At the HSEsol level, CuZnHgBS4 (space group I-4, #82) (remark: doubtful: the cell and its end members may not have kept one structure) shows a ΔE_mix vs. I-4 CuHg2BS4 and I-4 CuZn2BS4 of -14.16 meV/atom.